Calculated properties

Ti-Mo compound TiMo3 (Fm-3m), +1% isotropic strain within the (111) plane by vdW-DF → density of states within about 0.2 eV of the Fermi level 0.798 states/eV per atom, mean Fermi velocity 5.633 10⁵ m/s
Pd-Au-Al compound PdAu6Al (I4/mmm) by r2SCAN → density of states within about 0.2 eV of the Fermi level 0.280 states/eV per atom, shear modulus (Hill average) 29.84 GPa, Young's modulus (Hill average) 84.12 GPa, elastic constant C11 185.4 GPa, elastic constant C12 150.8 GPa, elastic constant C13 138.3 GPa
LaPtAlO6 (P312) by rev-vdW-DF2 → density of states within about 0.2 eV of the Fermi level 0.897 states/eV per atom
lutetium iron cobalt carbide LuFe2CoC (P4/mmm) by r²SCAN+rVV10 → density of states within about 0.2 eV of the Fermi level 0.853 states/eV per atom, spin polarisation near the Fermi level -47.67 %, largest spin moment on one atom 2.462 μB
HfZr4In (P4/mmm) by r2SCAN → density of states within about 0.2 eV of the Fermi level 1.139 states/eV per atom, shear modulus (Hill average) 36.55 GPa, Young's modulus (Hill average) 97.28 GPa, elastic constant C11 158.0 GPa, elastic constant C12 41.99 GPa, elastic constant C13 86.57 GPa
B2 NiMn, +1% equibiaxial strain in (001), other strain components zero by OFR2 → density of states within about 0.2 eV of the Fermi level 0.713 states/eV per atom, mean Fermi velocity 3.369 10⁵ m/s, spin polarisation near the Fermi level -55.20 %, largest spin moment on one atom 3.642 μB, energy relative to the unstrained cell 1.455 meV/atom, mean in-plane stress, positive in tension 2.839 GPa
Pt2SeO (P4/mmm) by LDA → density of states within about 0.2 eV of the Fermi level 0.630 states/eV per atom, mean Fermi velocity 7.155 10⁵ m/s
Ta-Co compound Ta8Co (I4/mmm) by PBEsol → density of states within about 0.2 eV of the Fermi level 0.884 states/eV per atom, shear modulus (Hill average) 70.85 GPa, Young's modulus (Hill average) 191.3 GPa, elastic constant C11 316.3 GPa, elastic constant C12 157.8 GPa, elastic constant C13 169.2 GPa
silver copper chloride AgCu2Cl4 (P-42m) by PBEsol (remark: doubtful: the average over energy may be far from the value at the Fermi level itself, and can even change the other way) → density of states within about 0.2 eV of the Fermi level 1.048 states/eV per atom
manganese rhodium germanide Mn2Rh3Ge (P-3m1), at 6 GPa by LDA → density of states within about 0.2 eV of the Fermi level 0.378 states/eV per atom, spin polarisation near the Fermi level 26.18 %, largest spin moment on one atom 3.456 μB
AgAl3 (Pmmn) by LDA → density of states within about 0.2 eV of the Fermi level 0.300 states/eV per atom
titanium tantalum vanadium carbide Ti2TaV3C4 (P-3m1), at 16 GPa by r²SCAN+rVV10 → density of states within about 0.2 eV of the Fermi level 0.421 states/eV per atom, spin polarisation near the Fermi level 10.45 %, largest spin moment on one atom 0.704 μB